At the HSE06 on r2SCAN geometries level, an O atom (bonded to 1 In and 2 Ga at 1.83 to 2.19 Å) in a-In-Ga-O (cation ratio In:Ga = 1:5) (pristine structure from quench run 6) (remark: such values missed their lab check; a learned potential made the glass) shows a ¹⁷O quadrupolar coupling constant C_Q of 6.10 MHz.
At the DFT (r2SCAN) level, an O atom (bonded to 3 Ga; 3.04 Å from the defect) at an O vacancy (charge +2; the missing O was bonded to 3 Ga; nearest metals Ga at 1.9 Å, Ga at 2.1 Å, Ga at 2.4 Å, Ga at 3.3 Å and Ga at 3.3 Å) in amorphous 1:3:2 indium-gallium-zinc oxide (remark: such values missed their lab check; a learned potential made the glass; includes a lasting rearrangement of the glass) shows a ¹⁷O quadrupolar coupling constant C_Q of 4.76 MHz and a quadrupole asymmetry parameter η of 0.57.
At the LAK on r2SCAN geometries level, an O atom (bonded to 2 In and 1 Ga; 3.68 Å from the defect) at an O vacancy with one H 3.0 Å away (charge +1; as H on metal; the missing O was bonded to 2 In and 2 Ga; the metals nearest to the vacant site are In at 2.2 Å, Ga at 2.4 Å, Ga at 2.4 Å, In at 2.8 Å and Ga at 3.4 Å) in a-In-Ga-O (cation ratio In:Ga = 1:1) (remark: such values missed their lab check; a learned potential made the glass) shows a ¹⁷O quadrupolar coupling constant C_Q of 4.33 MHz.
According to DFT (r2SCAN), an O atom (bonded to 1 Ga and 2 Zn at 1.82 to 1.96 Å) in a-Ga-Zn-O (cation ratio Ga:Zn = 1:2) (pristine structure from quench run 4) (remark: such values missed their lab check; a learned potential made the glass) has a ¹⁷O quadrupolar coupling constant C_Q of 4.85 MHz and a quadrupole asymmetry parameter η of 0.72.
At the DFT (r2SCAN) level, an O atom (bonded to 3 Ga at 1.84 to 1.96 Å) in amorphous Ga2O3 (defect-free, quenched sample 7) (remark: such values missed their lab check; a learned potential made the glass) shows a ¹⁷O quadrupolar coupling constant C_Q of 6.12 MHz and a quadrupole asymmetry parameter η of 0.57.
At the HSE06 on r2SCAN geometries level, an O atom (bonded to 3 In and 1 Ga at 2.01 to 2.26 Å) in a-In-Ga-O (cation ratio In:Ga = 2:1) (pristine structure from quench run 8) (remark: such values missed their lab check; a learned potential made the glass) shows a ¹⁷O quadrupolar coupling constant C_Q of -2.57 MHz.
At the DFT (r2SCAN) level, an O atom (bonded to 2 In and 1 Zn; 2.34 Å from the defect) at an O vacancy with one H 4.2 Å away (charge -1; as H on metal; the missing O was bonded to 2 In and 1 Zn; the metals nearest to the vacant site are In at 1.6 Å, In at 1.8 Å, Zn at 2.2 Å, Zn at 2.6 Å and In at 3.4 Å) in amorphous InGaZnO4 of low density (5.24 g/cm³) (remark: such values missed their lab check; a learned potential made the glass; metals trap two of the electrons, and in HSE06 such forms are almost never as stable as charge +1) shows a ¹⁷O quadrupolar coupling constant C_Q of 5.96 MHz and a quadrupole asymmetry parameter η of 0.73.
At the LAK on r2SCAN geometries level, an O atom (bonded to 2 In, 1 Ga and 1 Zn; 2.67 Å from the defect) at an O vacancy holding two H (charge 0; as two H on metals; the missing O was bonded to 1 In, 1 Ga and 2 Zn; nearest metals Ga at 1.6 Å, Zn at 1.9 Å, In at 2.5 Å, Zn at 2.7 Å and Zn at 3.4 Å) in amorphous In-Ga-Zn oxide (In:Ga:Zn = 4:2:3) (remark: such values missed their lab check; a learned potential made the glass) shows a ¹⁷O quadrupolar coupling constant C_Q of -2.25 MHz.
At the DFT (r2SCAN) level, an O atom (bonded to 2 Ga and 1 Zn; 2.83 Å from the defect) at an O vacancy with one H 3.9 Å away (charge -1; as H on metal; the missing O was bonded to 1 In and 2 Ga; the metals nearest to the vacant site are In at 1.4 Å, Ga at 1.7 Å, Zn at 2.2 Å, Ga at 2.8 Å and Zn at 3.6 Å) in amorphous In-Ga-Zn oxide (In:Ga:Zn = 1:2:1) (remark: such values missed their lab check; a learned potential made the glass; metals trap two of the electrons, and in HSE06 such forms are almost never as stable as charge +1) shows a ¹⁷O quadrupolar coupling constant C_Q of 4.10 MHz and a quadrupole asymmetry parameter η of 0.57.
At the HSE06 on r2SCAN geometries level, an O atom (bonded to 3 In; to 4 In without the defect; 2.35 Å from the defect) at an O vacancy holding two H (charge 0; as two H on metals; the missing O was bonded to 4 In; nearest metals In at 2.1 Å, In at 2.3 Å, In at 2.4 Å, In at 2.8 Å and Zn at 3.7 Å) in a-In-Zn-O (cation ratio In:Zn = 2:1) (remark: such values missed their lab check; a learned potential made the glass) shows a ¹⁷O quadrupolar coupling constant C_Q of 5.69 MHz.
According to DFT (r2SCAN), an O atom (bonded to 3 In; 3.54 Å from the defect) at an O vacancy (charge +2; the missing O was bonded to 4 In; nearest metals In at 2.3 Å, In at 2.7 Å, In at 2.7 Å, In at 2.8 Å and In at 3.4 Å) in a-In-Zn-O (cation ratio In:Zn = 5:1) (remark: such values missed their lab check; a learned potential made the glass) has a ¹⁷O quadrupolar coupling constant C_Q of 4.15 MHz and a quadrupole asymmetry parameter η of 0.71.
At the HSE06 on r2SCAN geometries level, an O atom (bonded to 4 Zn; 3.78 Å from the defect) at an O vacancy holding one H (charge +1; as H on metal; the missing O was bonded to 2 In and 2 Zn; nearest metals Zn at 1.9 Å, In at 2.2 Å, In at 2.4 Å, Zn at 2.7 Å and Zn at 3.6 Å) in a-In-Zn-O (cation ratio In:Zn = 1:5) (remark: such values missed their lab check; a learned potential made the glass) shows a ¹⁷O quadrupolar coupling constant C_Q of 2.82 MHz.